compound; symmetry; case; theory; remark; result
Sr₂NiO₃Cl; -; (100)-oriented slab, ~8 Å thick, outermost Ni replaced by V; optPBE-vdW; -; ionization energy 3.7 eV
Sc₂VAsO₈; I4̄m2, No. 119; -; hybrid DFT (HSE06); -; "calculated density 4.078 g cm⁻³; ⟨d_NN⟩ 1.766 Å; cell parameter a 6.765 Å; unit-cell parameter c 6.119 Å; average distance from V to its 4 nearest neighbors 1.693 Å; average distance from As to its 4 nearest neighbors 1.686 Å"
TaCoNiSi3; R3m; Al substituting for Si (next to 3 Co and 1 Ni), 1 in 12; hybrid DFT (HSE06); -; energy of substitution 0.6 eV
Mn₄CuAl₅; P4/mmm, No. 123; (110) face, 3.9 Å thin film; DFT-PBEsol; -; total magnetic moment per atom 1.0 μB per atom
LaSc₂Ni; P4/mmm, No. 123; (110) face, 4.6 Å thin film; DFT (r2SCAN); -; density of states within about 0.2 eV of the Fermi energy 1.091 states/eV per atom
Ba₃PtAs₄; Immm, No. 71; -; r²SCAN0; doubtful; "calculated max. energy gap near E_F 0.976 eV; calculated energy separation between the highest filled and lowest empty states 0.976 eV"
SnAu₂F₈; -; Hg substituting for Au in a sheet, 1 in every 6 substituted; hybrid DFT (HSE06); -; ionization energy 9.5 eV
SrWGaO₅; C2/c, No. 15; Nb substituting for W, 1 in every 4 substituted; hybrid DFT (HSE06); doubtful: it includes the strain energy of another functional's geometry; energy of substitution -3.1 eV